Simulation summary

1. (010) CsRbPdSe2 surface in No. 44, 7.6 Å film: DFT-PBEsol electron affinity 2.70 eV
2. ScSbSeTe2, freestanding sheet: hybrid DFT (HSE06) electron affinity 4.02 eV
3. NiO2 in No. 186, freestanding sheet, 4 layers: rVV10 electron affinity 7.25 eV
4. (11-20) ordered Sn0.8Ge0.2Te surface in No. 166, 8.8 Å film: hybrid DFT (HSE06) electron affinity 3.85 eV
5. (0001) CaZrO3 surface in No. 148, 10.1 Å film: DFT-PBEsol electron affinity 0.77 eV
6. (010) ordered In0.5Ga1.5NSb surface in No. 8, 9.5 Å film: rev-vdW-DF2 electron affinity 4.38 eV
7. CsNaTe in P4/nmm, (100) surface, 13.1 Å film: HISS electron affinity 1.70 eV
8. TeAsI in No. 11, freestanding sheet, 3 layers: rMS-RPBEl electron affinity 4.21 eV
9. (11-20) Ca4MgTe5 surface in No. 166, 8.8 Å film: TASK electron affinity 1.75 eV
10. (100) TaIrO4 surface in No. 12, 5.9 Å film: hybrid DFT (HSE06) electron affinity 4.71 eV
11. MgZn2F6 in P-31m, (10-10) surface, 13.3 Å film: vdW-DF3-opt2 electron affinity 3.79 eV
12. (010) Ga2Ge2O7 surface in No. 14, 14.6 Å film: DFT (r2SCAN) electron affinity 5.38 eV
13. (100) Sc2V3O8 surface in No. 12, 14.9 Å film: r²SCAN+rVV10 electron affinity 1.45 eV
14. AgInTiS3, thin film exposing the (010) face, about 8 Å thick (on the ordered crystal's own axes), with Li for the outermost In: HISS (remark: doubtful: this k-mesh is coarse for a metal) electron affinity 3.96 eV
15. Rb2PBr5, thin film exposing the (100) face, about 12 Å thick (on the ordered crystal's own axes), with Cl for the outermost Br: DFT (r2SCAN) electron affinity 3.11 eV
16. (11-20) HgGaSbTe surface in No. 160, 4.4 Å film: hybrid DFT (HSE06) electron affinity 3.63 eV